| crystal | symmetry | method | spectral width of the indefinite-permittivity range [eV] | average interband contribution to Im(ε) in the 800–2500 nm range |
|---|---|---|---|---|
| Y2IrPd3Ga4 | P-4m2, tetragonal | r²SCAN | 0.00 | 36 |
| YFe3Ge2 | P63/mmc | r²SCAN | 0.00 | 33 |
| Ca2RhAg | P4/mmm | r²SCAN | 0.00 | 45 |
| BaPt2Zn5 | Immm, orthorhombic | r²SCAN | 0.00 | 32 |
| Sc2Mg2CuAgAu2 | P-4m2, tetragonal | r²SCAN | 0.00 | 34 |
| MgRh2Sn4 | R-3m, rhombohedral | r²SCAN | 0.00 | 34 |
| Mg2Au2Zn | P4/mbm, tetragonal | r²SCAN | 0.00 | 46 |
| SrHg3 | P63/mmc, hexagonal | r²SCAN | 0.00 | 28 |
| Au4Al3Sn | Pmm2, orthorhombic | r²SCAN | 0.00 | 51 |
| Ru2AlSn | P4/mmm, tetragonal | r²SCAN | 0.00 | 3.7 |
| Nb2MnPd | P4/mmm | r²SCAN | 0.00 | 52 |
| Sr2CuAu6Si | R-3m, rhombohedral | r²SCAN | 0.00 | 25 |
| CaPdAs | Pnma, orthorhombic | r²SCAN | 0.00 | 16 |
| CaPd2Zn9 | I41/amd, tetragonal | r²SCAN | 0.00 | 58 |
| HfPdZn11 | C2/m, monoclinic | r²SCAN | 0.00 | 48 |
| Sc3Ni2Zn3 | P-62m, hexagonal | r²SCAN | 0.00 | 52 |
| Tl3Au2Br7 | I4/mmm, tetragonal | r2SCAN+rVV10 | 0.74 | 7.1 |
| Ca3AuIn2 | P4/mmm, tetragonal | r²SCAN | 0.00 | 21 |
| YbIrIn5 | P4/mmm, tetragonal | r²SCAN | 0.00 | 36 |
| Mn3B2 | P4/mbm | r²SCAN | 0.00 | 51 |
| Y2Rh2Zn3 | C2/m | r²SCAN | 0.00 | 41 |
| LaPd6Sn | P4/mmm, tetragonal | r²SCAN | 0.00 | 24 |
| Zr5PtSb3 | P63/mcm | r²SCAN | 0.00 | 39 |
| V5Mo4Zn | P4/mmm | r²SCAN | 0.00 | 64 |
| Y3Mg3CuGa2 | P-62m, hexagonal | r²SCAN | 0.00 | 34 |
| Sc2Fe3Ir | P63/mmc, hexagonal | r²SCAN | 0.00 | 50 |
| Ca3PtGa3 | C2/m, monoclinic | r²SCAN | 0.00 | 27 |
| Sr2Pd3PtIn4 | P-4m2, tetragonal | r²SCAN | 0.00 | 39 |
| Sr2AgZn4Ga3 | P-4m2, tetragonal | r²SCAN | 0.00 | 35 |
| NbPdAu | I4mm, tetragonal | r²SCAN | 0.00 | 53 |
| LaAg8Ga4 | I4/mmm, tetragonal | r²SCAN | 0.00 | 48 |
| Sr2ZrPt4Ga3 | P-4m2 | r²SCAN | 0.00 | 36 |